crystal & symmetry & system & method & remark & result & experimental value \\
\hline
HfZr$_2$TiNbN$_5$ & Imm2 & - & r2SCAN & - & average DOS within approximately ±0.4 eV of the Fermi level 0.379 states/eV per atom; alloy formation enthalpy from the Imm2 parent compounds HfTi$_3$NbN$_5$ and HfZr$_3$NbN$_5$ 15.64 meV per atom & - \\
cerium tritelluride & Cmcm & 2D slab, 1-layer slab & PBE+D3(BJ) & - & enthalpy of formation -0.90 eV atom⁻¹ & - \\
As & - & (11-20) film, about 10 Å thick & LDA & - & work function φ 5.00 eV & - \\
ordered InP$_{0.5}$Sb$_{0.5}$ & R3m & - & LDA & - & average DOS within approximately ±0.4 eV of the Fermi level 0.091 states/eV per atom & - \\
InAuSb$_2$ & P3m1 & point defect $\mathrm{Ga_{Au}}$, on 1 of 9 sublattice sites & SevenNet-0 (machine-learned potential) & - & substitution energy E$_{sub}$ -0.43 eV & - \\
Pd$_3$AuInSn & P3m1 & point defect $\mathrm{V_{Pd}}^{0}$ (next to 3 Au, 2 In, 3 Pd and 3 Sn), 36-atom simulation cell & PBE & - & average DOS within approximately ±0.4 eV of the Fermi level 0.398 states/eV per atom & - \\
Li2Fe2PAs & P4mm & - & PBE & - & a 3.737 angstrom; cell parameter along the c axis 5.994 angstrom & - \\
silver(I,III) oxide & - & thin film exposing the (101) face, with a thickness of about 8 Å & LDA & - & work function φ 5.85 eV & - \\
CsReO4 & Fddd & W substituting for Re, 1 in 4 & HSE03 & - & calculated largest spacing between adjacent energy levels near the Fermi level 4.177 eV; calculated electronic gap between occupied and empty levels 0.672 eV; cell spin magnetic moment 1 μ_B; maximum spin magnetic moment on a single atom 0.252 μ_B & - \\
calcium zirconium oxide & P3m1 & point defect $\mathrm{Lu_{Zr}}$, biaxially strained by +2% in the ordered crystal's own (0001) plane, 1 out of 6 & LDA & - & a 3.596 angstrom; cell parameter along the c axis 5.506 angstrom; average distance from the dopant site to its 4 nearest neighbors 2.142 angstrom; volumetric strain based on volume per atom 0.710 % & - \\
Y$_2$ScInN$_4$ & Pmmm & point defect $\mathrm{O_{N}}$ (next to 2 In, 2 Sc and 2 Y), on 1 of 16 sublattice sites & PBE & - & a 3.396 angstrom; cell length b 4.717 angstrom; cell parameter along the c axis 6.847 angstrom; average distance from the dopant site to its 6 nearest neighbors 2.485 angstrom; volumetric strain based on volume per atom 0.840 % & - \\
(11-20)-oriented hexagonal gallium(III) phosphide surface & - & 7.7 Å thick & HSE06@PBE & - & CBM depth below vacuum 3.54 eV & GaP (F-43m): electron affinity = 4 eV (300 K) \\
Si$_4$C$_3$Ge & Cm & - & PBEsol & - & average DOS within approximately ±0.2 eV of the Fermi level 0.139 states/eV per atom & - \\
(001)-oriented pseudobrookite-type magnesium dititanate surface & - & 5.0 Å thick & PBEsol+U & - & ionization energy 5.66 eV & - \\
Sb4Se3Te3 & Pm & - & PBE+D3(BJ) & - & a 7.191 angstrom; cell length b 4.147 angstrom; cell parameter along the c axis 9.973 angstrom; conventional-cell β 103.8 degrees & - \\
(001)-oriented Pd$_3$B surface & Pnma & 4.8 Å thick & PET-MAD-S 1.6 (machine-learned potential) & - & surface energy σ 1.45 J m-2 & - \\
ordered InAs$_{0.75}$P$_{0.25}$ & P-43m & point defect $\mathrm{O_{i}}^{0}$, relative to the pure elements, supercell of 32 atoms & PBE & - & energy of formation -1.46 eV & - \\
GaAlNAs & P3m1 & (11-20) surface, 5.3 Å film & PBE & - & average distance from each atom to its closest neighbor 2.034 angstrom; separation of the film's two opposite outermost atomic planes 4.597 angstrom; shortest interatomic distance 1.838 angstrom & - \\
rock-salt tin monoselenide & - & point defect $\mathrm{Al_{Sn}}$, on 1 of 16 sublattice sites & PBEsol & - & a 5.919 angstrom; average distance from the dopant site to its 6 nearest neighbors 2.738 angstrom; volumetric strain based on volume per atom -1.364 % & - \\
(11-20)-oriented ordered GaAs$_{0.4}$Sb$_{0.6}$ surface & R3m & 8.5 Å thick & PBEsol & doubtful: it includes the strain energy of another functional's geometry & surface energy σ 0.56 J m-2 & - \\
beta-gallium(II) selenide & - & 2D slab, 4-layer slab & r²SCAN+D3(BJ) & - & CBM depth below vacuum 3.90 eV & GaSe (phase not stated): electron affinity = 3.35 eV \\
ordered Hf$_{0.75}$Ti$_{0.25}$O$_2$ & Fmm2 & point defect $\mathrm{Bi_{Hf}}$ (8-fold site), on 1 of 6 sublattice sites & MACE-MPA-0 (machine-learned potential) & - & substitution energy E$_{sub}$ 8.08 eV & - \\
LiSc & P4/mmm & - & PBEsol & - & average DOS within approximately ±0.2 eV of the Fermi level 1.160 states/eV per atom; ⟨v$_F$⟩ 2.843 10⁵ m/s & - \\
(100)-oriented CoNiGeSi surface & P2$_1$ & 4.6 Å thick & PBE & - & average DOS within approximately ±0.2 eV of the Fermi level 0.631 states/eV per atom & - \\